{"compound": "hexagonal gallium nitride", "system": "Fe_{Ga}-In_{Ga}, charge +1, spin 2, about Cs symmetry, nucleus: Ga with 4 N at 1.93 to 1.99 Å, 3.16 Å from the atom with the most spin, mean of 2 alike", "method": "r2SCAN on HSE06 geometries", "remark": "the isotropic part lacks core polarization; in a test radical the isotropic part was over 25% off the all-electron value", "isotropic hyperfine parameter a(⁶⁹Ga) [MHz]": 13.7, "Ga-69 dipolar hyperfine constant A_dip (A∥ = A_iso + 2A_dip) [MHz]": 1.06}
{"compound": "beta-gallium oxide", "system": "Fe_{Ga}-Mg_{Ga}, charge -1, spin 5/2, on the Ga site with 6 O at a mean 2.00 Å and the Ga site with 6 O at a mean 2.00 Å, about C1 symmetry, nucleus: Ga with 4 O at 1.81 to 1.87 Å, 3.26 Å from the atom with the most spin", "method": "DD-PBE0 on HSE06 geometries", "remark": "the isotropic part lacks core polarization", "isotropic hyperfine parameter a(⁶⁹Ga) [MHz]": 9.54, "Ga-69 dipolar hyperfine constant A_dip (A∥ = A_iso + 2A_dip) [MHz]": 1.02}
{"compound": "ZB gallium arsenide", "system": "O_{As}-Si_{As}, charge -1, spin 1/2, about C1 symmetry, nucleus: Ga with 4 As at 2.45 to 2.46 Å, 4.05 Å from the atom with the most spin, the lower in isotropic coupling's size of 2 such", "method": "HSE06 hybrid DFT", "remark": "this charge is never the stable one; the isotropic part lacks core polarization", "isotropic hyperfine parameter a(⁶⁹Ga) [MHz]": 119, "Ga-69 dipolar hyperfine constant A_dip (A∥ = A_iso + 2A_dip) [MHz]": 5.74}